Computed values

When PtRhRuW (space group Pmmm) is calculated with HSEsol, the density of states within about 0.2 eV of the Fermi energy is 0.555 states/eV per atom and the mean Fermi speed is 4.836 10⁵ m/s.

We ran MACE-MPA-0 (machine-learned potential) on Ba2Br6InK (space group R3) and found that its Voigt–Reuss–Hill shear modulus is 4.16 GPa, its Hill Young's modulus EH is 11.50 GPa, its C11 is 23.09 GPa, its C12 is 16.09 GPa, its C13 is 13.19 GPa and its C33 is 17.52 GPa.

We ran PET-OMAD-S (machine-learned potential) on AgAlS4Si (space group I-4) and found that its Voigt–Reuss–Hill shear modulus is 23.64 GPa, its Hill Young's modulus EH is 59.62 GPa, its C11 is 61.14 GPa, its C12 is 25.61 GPa, its C13 is 34.18 GPa and its C33 is 65.84 GPa.

When Br4CsInRb2 (space group P2/m) (+1.2% uniaxial strain along [010]) is calculated with DD-r2SCANH, the calculated direct gap Eg,dir is 5.511 eV.